## BaPbSn2O6 (barium lead tin oxide) (Pmm2, No. 25), neutral Ba-on-Pb antisite (Ba_Pb), 40-atom cell, from the pure elements
HSE06 hybrid DFT results
remark: doubtful: it includes the strain energy of another functional's geometry
formation energy: -4.5 eV

## Sr2CaIn4O9 (strontium calcium indium oxide) (R32, No. 155)
HSE06 hybrid DFT results
calculated band gap: 3.1 eV

## CaPuO4 (calcium plutonium oxide) (R-3m, No. 166), (11-20) face, 3.8 Å film
PBEsol+U results
largest spin moment on one atom: 2.129 μB

## CaPb2Te3 (calcium lead telluride) (Immm, No. 71), (010) face, 9.6 Å film
r2SCAN meta-GGA results
surface energy: 0.3 J/m²

## CsAuSe3 (cesium gold selenide) (C2/c, No. 15), (001) face, 10.6 Å film
DFT (PBEsol) results
electron affinity: 3.5 eV

## Sr3ScCrO6 (strontium scandium chromium oxide) (R-3c, No. 167), Ba-for-Sr substitution (Ba_Sr), 16.7% Ba
HSE06 hybrid DFT results
remark: not the ground state
calculated widest gap near the Fermi level: 4.060 eV
calculated gap between filled and empty levels: 4.060 eV
net spin moment of the cell: 6 μB
largest spin moment on one atom: 2.549 μB

## TiMoB4 (titanium molybdenum boride) (P6/mmm, No. 191), C-for-B substitution (C_B), 1 in 16
r2SCAN meta-GGA results
density of states within about 0.4 eV of the Fermi level: 0.358 states/eV per atom

## Ba2Cu2HfS5 (barium copper hafnium sulfide) (C2/m, No. 12)
r2SCAN meta-GGA results
volume: 22 Å³ per atom

## TaNbC (tantalum niobium carbide) (P3m1, No. 156)
HSE06 hybrid DFT results
formation energy: -0.7 eV per atom

## ZrTiNi2Ge2 (R3m), (11-20) surface, 8.1 Å film
DFT (PBEsol) results
ionization potential: 4.0 eV

## Rb2Na2Pb4Sb3As (Cm)
DFT (PBEsol) results
volume: 35 Å³ per atom

## intermetallic Ru3RhPt (P3m1, No. 156), Ga-for-Pt substitution (Ga_Pt) (next to 6 Pt, 3 Rh and 3 Ru), 16.7% Ga
r2SCAN meta-GGA results
lattice constant a: 2.717 Å
lattice constant c: 21.71 Å
mean distance from the doped site to its 12 nearest neighbours: 2.726 Å
change in volume per atom: -0.303 %

## rhombohedral Bi2Se3 (R-3m), Ti substituting for Bi, 1 in 14
rVV10 results
remark: doubtful
net spin moment of the cell: 0.500 μB
largest spin moment on one atom: 0.439 μB

## Ba2MgH6 (barium magnesium hydride) (P-3m1, No. 164)
PBE0 results
median energy of the optical transitions: 7.787 eV

## Sc2AlN3, (100) film, about 11 Å thick ({211} on the underlying cubic axes)
r2SCAN meta-GGA results
work function: 3.6 eV

## chalcopyrite copper indium telluride, Ag-for-Cu substitution (Ag_Cu), 1 in 8
HSE06 hybrid DFT results
substitution energy: 0.1 eV

## Mg2Ni3B (magnesium nickel boride) (R-3m, No. 166), neutral vacancy on the Mg sublattice (V_Mg), 24-atom cell
AM05 results
density of states within about 0.4 eV of the Fermi level: 0.552 states/eV per atom

## ScHf2Zr4Ti (P4/mmm), neutral Sc-on-Hf antisite (next to 4 Ti and 8 Zr), 32-atom cell, from the pure elements
DFT (PBEsol) results
formation energy: 0.0 eV

## magnesium metasilicate (Cm, No. 8)
DFT-LDA results
remark: doubtful: it includes the strain energy of another functional's geometry
formation energy: -2.9 eV per atom
expt.: MgSiO3 (enstatite, Pbca): formation enthalpy -1547.8 kJ/mol, or -3.2084 eV/atom (298 K)

## CsPbBiCl6 (cesium lead bismuth chloride) (P312, No. 149)
optPBE-vdW results
mean electron effective mass: 0.81 electron masses

## Ba3Nb2TiO9 (barium niobium titanium oxide) (P-3m1, No. 164), neutral vacancy on the Nb sublattice (V_Nb), 30-atom cell
r2SCAN meta-GGA results
mean outward shift of the defect site's first shell of neighbours: 0.186 Å
largest shift of a host atom: 0.217 Å

## EuIrSn2 (Cmcm), (010) surface, 16.5 Å film
DFT (PBEsol) results
density of states within about 0.2 eV of the Fermi level: 1.445 states/eV per atom
spin polarisation near the Fermi level: 70.85 %
largest spin moment on one atom: 6.831 μB

## ordered PbS0.5Se0.5 (Pmmm, No. 47), neutral Se-on-Pb antisite (Se_Pb) (next to 6 Se), 24-atom cell
DFT (PBEsol) results
remark: doubtful
net spin moment of the cell: 0.156 μB
largest spin moment on one atom: 0.054 μB

## intermetallic HfZr2Pd (P4/mmm, No. 123)
DFT (PBEsol) results
density of states within about 0.4 eV of the Fermi level: 0.888 states/eV per atom

## Zn2SiF8 (C2/m, No. 12), S-for-F substitution (S_F) (2-fold site), 1 in 24
r2SCAN meta-GGA results
remark: doubtful: it includes the strain energy of another functional's geometry
substitution energy: 5.7 eV

## Ti4WAl2C3 (titanium tungsten aluminum carbide) (R3m, No. 160), neutral W-on-Ti antisite (W_Ti) (site 3 of 4), 40-atom cell, from the pure elements
r2SCAN+SOC results
remark: doubtful: it includes the strain energy of another functional's geometry
formation energy: 1.1 eV

## intermetallic InGa4Al (C2/m, No. 12), (100) face, 13.5 Å film
HSE06 hybrid DFT results
remark: doubtful: it includes the strain energy of another functional's geometry
surface energy: 0.5 J/m²

## intermetallic NiAgCu2 (I4/mmm, No. 139), neutral vacancy on the Cu sublattice (V_Cu), 32-atom cell
HSE06 hybrid DFT results
density of states within about 0.4 eV of the Fermi level: 0.287 states/eV per atom

## intermetallic ScMnPt2 (P4/mmm, No. 123), neutral Mn-on-Sc antisite (Mn_Sc), 32-atom cell
r2SCAN meta-GGA results
density of states within about 0.4 eV of the Fermi level: 0.317 states/eV per atom
spin polarisation near the Fermi level: -54.27 %
net spin moment of the cell: 37.34 μB
largest spin moment on one atom: 4.249 μB

## β-Ge3N4 (P63/m), Ag substituting for Ge, 8.33% Ag
HSE06 hybrid DFT results
calculated gap between filled and empty levels: 1.338 eV
net spin moment of the cell: 1 μB
largest spin moment on one atom: 0.614 μB

## cristobalite silica (P41212, No. 92), (101) face, 12.3 Å film
v2-sregTM results
electron affinity: 2.7 eV
expt.: SiO2 (phase not stated): electron affinity 0.9 eV

## TiMnAl2 (P4/mmm), (110) surface, 7.8 Å film
r2SCAN meta-GGA results
density of states within about 0.2 eV of the Fermi level: 0.636 states/eV per atom
spin polarisation near the Fermi level: -16.79 %
largest spin moment on one atom: 3.924 μB